DFT results

## SnGe3Si6 (space group I-4m2)
LAK results
orientationally averaged effective hole mass (harmonic average): 0.188 m_e

## Bi2Te2O7 (space group C2/m)
r2SCAN results
lowest zone-center optical phonon frequency (negative if imaginary): -63.33 cm-1
ε_∞ (isotropic average): 4.715
n_∞ (orientational average): 2.171